First-principles data

dicopper oxide (Cu2O) (space group Pn-3m), shear strain of +3% between the [001] and [110] directions | PET-OMat-S (machine-learned potential) | frequency of the lowest Γ-point optical mode (negative values denote imaginary frequencies): 40.51 1/cm
CdHgZnS3 (space group P3m1) | PET-OMat-S (machine-learned potential) | frequency of the lowest Γ-point optical mode (negative values denote imaginary frequencies): 29.42 1/cm
HfZrN2 (space group P-6m2), under biaxial strain of -3.6% in the (0001) plane | DFT-PBEsol | frequency of the lowest Γ-point optical mode (negative values denote imaginary frequencies): 170.8 1/cm
CdHgS2 (space group P3m1), under biaxial strain of +0.75% in the (0001) plane | PET-OMAD-S (machine-learned potential) | frequency of the lowest Γ-point optical mode (negative values denote imaginary frequencies): 28.28 1/cm
GeSe2 (space group P-3m1) | optB88-vdW | frequency of the lowest Γ-point optical mode (negative values denote imaginary frequencies): 104.9 1/cm
ReO3-type tungstic oxide, under biaxial strain of +1.6% in the (001) plane | DFT-PBEsol | frequency of the lowest Γ-point optical mode (negative values denote imaginary frequencies): -331.5 1/cm
NaLi5P2 (space group P3m1) | DFT-PBEsol | frequency of the lowest Γ-point optical mode (negative values denote imaginary frequencies): 112.7 1/cm
In2AlSb3 (space group P3m1) | MACE-MPA-0+D3(BJ) (machine-learned potential) | frequency of the lowest Γ-point optical mode (negative values denote imaginary frequencies): 22.37 1/cm
Pb2HfTaO6 (space group P4/mmm) | MACE-MPA-0 (machine-learned potential) | frequency of the lowest Γ-point optical mode (negative values denote imaginary frequencies): -64.30 1/cm
SnSiO4 (space group Cmmm), under biaxial strain of +1.6% in the (100) plane, other dimensions fixed | DFT (LDA) | frequency of the lowest Γ-point optical mode (negative values denote imaginary frequencies): 151.4 1/cm | average ε∞: 4.163
rock-salt germanium carbide, under biaxial strain of +3% in the (001) plane, other dimensions fixed | DFT (LDA) | frequency of the lowest Γ-point optical mode (negative values denote imaginary frequencies): -158.8 1/cm
GdY (space group R-3m) | PET-OMat-S (machine-learned potential) (remark: not the ground state) | frequency of the lowest Γ-point optical mode (negative values denote imaginary frequencies): 52.07 1/cm
PdSb2 (space group Pa-3) | DFT-r2SCAN | frequency of the lowest Γ-point optical mode (negative values denote imaginary frequencies): 67.01 1/cm
L10 NiCu (space group P4/mmm), under biaxial strain of -1.6% in the (001) plane | DFT (LDA) | frequency of the lowest Γ-point optical mode (negative values denote imaginary frequencies): 192.4 1/cm
K4SnS4 (space group P-43m) | PET-MAD-S 1.6 (machine-learned potential) | frequency of the lowest Γ-point optical mode (negative values denote imaginary frequencies): 64.65 1/cm
BaTiO2S (space group Pmm2), under biaxial strain of -0.8% in the (010) plane | MACE-MPA-0+D3(BJ) (machine-learned potential) | frequency of the lowest Γ-point optical mode (negative values denote imaginary frequencies): -69.25 1/cm
manganese(II) selenide (MnSe) (space group P63/mmc), uniaxial strain ε = -0.5% along [0001] | DFT-r2SCAN | frequency of the lowest Γ-point optical mode (negative values denote imaginary frequencies): 94.54 1/cm
SnO2 (space group P42/nmc) | PW91 | frequency of the lowest Γ-point optical mode (negative values denote imaginary frequencies): -50.53 1/cm
Ta2VC2Si (space group I4mm) | MACE-MPA-0 (machine-learned potential) | frequency of the lowest Γ-point optical mode (negative values denote imaginary frequencies): 68.72 1/cm
LuTiSeO6 (space group P312) | MACE-MPA-0 (machine-learned potential) | frequency of the lowest Γ-point optical mode (negative values denote imaginary frequencies): -149.3 1/cm
Nb3InN4 (space group Pm-3m) | MACE-MPA-0 (machine-learned potential) | frequency of the lowest Γ-point optical mode (negative values denote imaginary frequencies): -151.6 1/cm
Sn3HgSe4 (space group R-3m) | MACE-MPA-0 (machine-learned potential) | frequency of the lowest Γ-point optical mode (negative values denote imaginary frequencies): 30.64 1/cm
Sc2InGaSiO8 (space group Cm) | MACE-MPA-0 (machine-learned potential) | frequency of the lowest Γ-point optical mode (negative values denote imaginary frequencies): -87.18 1/cm
alpha-cristobalite GeO2 (space group P41212), +2.4% biaxial strain in the (001) plane | DFT-PBEsol | frequency of the lowest Γ-point optical mode (negative values denote imaginary frequencies): 67.65 1/cm